{"formula": "Bi₃Sb₃Se₄Te₅", "sg": "P1", "case": "chlorine replacing selenium (site 3 of 4), substituted fraction x = 1/8", "xc": "PBE+D3(BJ)", "substitutional energy [eV]": -0.3}
{"formula": "MoB₂", "sg": "P6₃/mmc", "case": "neutral boron vacancy (site 3 of 3), B-rich case, periodic cell with 48 atoms", "xc": "GGA-PBEsol", "remark": "doubtful", "ΔEf [eV]": 0.8}
{"formula": "HfPtSSe₃", "sg": "Pm", "case": "2D slab, 2L", "xc": "LDA", "remark": "doubtful", "IP [eV]": 5.4}
{"formula": "famatinite Cu₃SbS₄", "xc": "vdW-DF-cx", "DOS near EF (about ±0.4 eV) [states/eV per atom]": 0.280}
{"formula": "Ga₃PAs₂", "sg": "P3m1", "case": "+0.5% biaxial strain in the (0001) plane ({111} of the parent cubic lattice)", "xc": "GGA-PBE", "a-axis length [angstrom]": 4.025, "c lattice constant [angstrom]": 9.788}
{"formula": "Ga₂AlP₂As", "sg": "P3m1", "xc": "SCAN", "calculated width of the largest electronic gap close to EF [eV]": 1.455, "calculated E_gap (HOMO-LUMO) [eV]": 1.455}
{"formula": "NaSrIn₃P₄", "sg": "P4̄3m", "case": "cadmium replacing sodium, substituted fraction x = 1/4", "xc": "PET-OMat-S+D3(BJ) (machine-learned potential)", "substitutional energy [eV]": 0.6}
{"formula": "GeSi₄C(010)", "sg": "Imm2", "case": "5.4 Å thick", "xc": "GGA-PBEsol", "calculated bandgap [eV]": 0.0}
{"formula": "NbW2ReS8", "sg": "Pmm2", "case": "neutral Re-on-S antisite (site 3 of 4), 24-atom cell", "xc": "LDA", "remark": "doubtful: the moment doesn't fit the electron count, so bands are partly filled on this k-mesh", "calculated E_gap (HOMO-LUMO) [eV]": 0.000}
{"formula": "Na₄BaS₂I₂", "sg": "P4/mmm", "xc": "GGA-PBEsol", "elastic stiffness coefficient c13 [GPa]": 12.73, "elastic stiffness coefficient c33 [GPa]": 25.82, "elastic stiffness coefficient c44 [GPa]": 5.39, "νH": 0.334}
{"formula": "ordered Ga₀.₇₅Al₀.₂₅N", "sg": "Cm", "xc": "GFN1-xTB (tight binding)", "atomic volume [Å³ per atom]": 13}
{"formula": "SnCdSSe", "sg": "R3m", "case": "2D slab, 2L", "xc": "HSE06@PBE", "calculated minimum direct band gap [eV]": 1.436}